Calculations on the electron-induced dipolar dissociation of gaseous HCOCl into O⁻ and CHCl⁺ with CCSD(T)//ωB97X-D3(BJ) (remark: not checked against measurements) yield a thermodynamic energy threshold E_thr at 0 K of 15.44 eV.

With ωB97M-V//ωB97X-D3(BJ), we obtain for the gas-phase ion-pair formation e⁻ + GeCl2(thf) → GeCl2⁻ + THF⁺ + e⁻ (thf: tetrahydrofuran) (remark: not checked against measurements) a thermodynamic energy threshold E_thr at 0 K of 8.62 eV.

Calculations on the gas-phase DEA reaction InCl2(NC4H8) + e⁻ → InCl(NC4H8)⁻ + Cl (ligand: pyrrolidino) with r2SCAN-D4//ωB97X-D3(BJ) (remark: not checked against measurements) yield a thermodynamic energy threshold E_thr at 0 K of 1.16 eV.

With PBE0-D3(BJ)//ωB97X-D3(BJ), we obtain for the electron-induced dipolar dissociation of gaseous WSF2 into F⁻ and WSF⁺ (remark: not checked against measurements) a thermodynamic energy threshold E_thr at 0 K of 11.11 eV.

Calculations on the gas-phase dissociative electron attachment e⁻ + Te(NH2)2 → Te(NH2)⁻ + NH2 with B2GP-PLYP-D3(BJ)//ωB97X-D3(BJ) (remark: not checked against measurements) yield a thermodynamic energy threshold E_thr at 0 K of 0.74 eV.

With ωB97M-V//ωB97X-D3(BJ), we obtain for the gas-phase ion-pair formation e⁻ + BMeBr2 → BMeBr⁺ + Br⁻ + e⁻ (remark: not checked against measurements) a thermodynamic energy threshold E_thr at 0 K of 7.65 eV.

Calculations on the gas-phase dissociative electron attachment e⁻ + HfCl4(OMe2) → HfCl4⁻ + Me2O with r2SCAN-D4//ωB97X-D3(BJ) (remark: not checked against measurements) yield a thermodynamic energy threshold E_thr at 0 K of -0.42 eV.

Calculations on the gas-phase ion-pair formation e⁻ + nPrCHO → CH3CH2CHCHO⁺ (rearranged) + H⁻ + e⁻ (parent molecule: butanal) with r2SCAN-D4//ωB97X-D3(BJ) (remark: not checked against measurements) yield a thermodynamic energy threshold E_thr at 0 K of 9.76 eV.

With PBE0-D3(BJ)//ωB97X-D3(BJ), we obtain for the electron-capture-induced dissociation of vapor-phase Cu(NH2) into NH2 and Cu⁻ (remark: not checked against measurements) a thermodynamic energy threshold E_thr at 0 K of 1.30 eV.

Calculations on the gas-phase dissociative electron attachment e⁻ + SnMeF3 → SnMeF2 + F⁻ with PBE0-D3(BJ)//ωB97X-D3(BJ) (remark: not checked against measurements) yield a thermodynamic energy threshold E_thr at 0 K of 1.49 eV.

With CCSD(T)//ωB97X-D3(BJ), we obtain for the gas-phase ion-pair formation e⁻ + ZrF(OH) → Zr(OH)⁺ + F⁻ + e⁻ (remark: not checked against measurements; a ground state's spin is unsure) a thermodynamic energy threshold E_thr at 0 K of 9.54 eV.

With B2GP-PLYP-D3(BJ)//ωB97X-D3(BJ), we obtain for the gas-phase ion-pair formation e⁻ + Zn(SiH3) → Zn⁺ + SiH3⁻ + e⁻ (remark: not checked against measurements) a thermodynamic energy threshold E_thr at 0 K of 8.63 eV.

Calculations on the gas-phase dissociative electron attachment e⁻ + AlMe2(nBu) → AlMe(nBu) + CH3⁻ with B2GP-PLYP-D3(BJ)//ωB97X-D3(BJ) (remark: not checked against measurements) yield a thermodynamic energy threshold E_thr at 0 K of 3.52 eV.

Calculations on the gas-phase dissociative ionization e⁻ + Si(NMe2)3(OH) → Si(NMe2)3⁺ + OH + 2 e⁻ with ωB97M-V//ωB97X-D3(BJ) (remark: not checked against measurements) yield a thermodynamic energy threshold E_thr at 0 K of 10.57 eV.

Calculations on the gas-phase dissociative ionization e⁻ + Zn(OMe)2 → Zn(OMe) + OCH3⁺ (rearranged) + 2 e⁻ with CCSD(T)//ωB97X-D3(BJ) (remark: not checked against measurements) yield a thermodynamic energy threshold E_thr at 0 K of 10.86 eV.

With ωB97M-V//ωB97X-D3(BJ), we obtain for the gas-phase DEA reaction MoSF2 + e⁻ → MoSF⁻ + F (remark: not checked against measurements; a ground state's spin is unsure) a thermodynamic energy threshold E_thr at 0 K of 3.60 eV.

With CCSD(T)//ωB97X-D3(BJ), we obtain for CuCl⁻ formation from gaseous CuCl(NH3) by electron-induced dipolar dissociation with loss of NH3⁺ (remark: not checked against measurements) a thermodynamic energy threshold E_thr at 0 K of 10.73 eV.

With PBE0-D3(BJ)//ωB97X-D3(BJ), we obtain for electron-impact cracking of MoOCl(OH) gas to MoO(OH)⁺ + Cl + 2e⁻ (remark: not checked against measurements) a thermodynamic energy threshold E_thr at 0 K of 12.27 eV.

Calculations on the gas-phase dissociative ionization e⁻ + GeMe2I → GeMeI + CH3⁺ + 2 e⁻ with r2SCAN-D4//ωB97X-D3(BJ) (remark: not checked against measurements) yield a thermodynamic energy threshold E_thr at 0 K of 11.88 eV.

Calculations on the gas-phase dissociative ionization e⁻ + AlEtCl2 → AlCl2⁺ + C2H5 + 2 e⁻ with ωB97M-V//ωB97X-D3(BJ) (remark: not checked against measurements) yield a thermodynamic energy threshold E_thr at 0 K of 11.15 eV.

With PBE0-D3(BJ)//ωB97X-D3(BJ), we obtain for the ionizing electron–InF(NH2) collision in the gas phase that yields the InF cation, a neutral NH2 fragment and 2 free electrons (remark: not checked against measurements) a thermodynamic energy threshold E_thr at 0 K of 10.74 eV.

Calculations on the gas-phase ion-pair formation e⁻ + SnMe3 → SnMe2⁺ + CH3⁻ + e⁻ with r2SCAN-D4//ωB97X-D3(BJ) (remark: not checked against measurements) yield a thermodynamic energy threshold E_thr at 0 K of 9.29 eV.

Calculations on W(CO)5⁻ formation from gaseous W(CO)5(PH3) by electron-induced dipolar dissociation with loss of PH3⁺ with r2SCAN-D4//ωB97X-D3(BJ) (remark: not checked against measurements) yield a thermodynamic energy threshold E_thr at 0 K of 8.94 eV.

With r2SCAN-D4//ωB97X-D3(BJ), we obtain for the gas-phase DEA reaction AsHBr + e⁻ → AsBr⁻ + H (remark: not checked against measurements) a thermodynamic energy threshold E_thr at 0 K of 1.42 eV.